amorphous InGaZnO4, In atom (bonded to 5 O; 3.48 Å from the defect) at an O vacancy (charge +2; the missing O was bonded to 1 In, 2 Ga and 1 Zn; nearest metals Ga at 2.2 Å, Ga at 2.2 Å, In at 2.3 Å, Zn at 2.7 Å and In at 3.3 Å); r²SCAN (remark: not checked against measurements; a learned potential made the glass; without the cell's charged background, about 0.2 eV higher per unit of positive charge; with the core hole its sign may differ); initial-state ΔBE(In 1s) vs. the In mean in the defect-free film: 0.53 eV; initial-state chemical shift of the In 1s XPS binding energy from the same atom's defect-free value: -0.20 eV